Calculated properties

Ti3Nb2C4 (C2/m) / r²SCAN / interband ε2 (3 eV): 15 / interband ε2 (5 eV): 10
Ta2Fe3Ir (P63/mmc) / r²SCAN / colour CIELAB (L*): 82 / colour CIELAB (a*): -2 / colour CIELAB (b*): 6 / colour CIELAB (C*): 6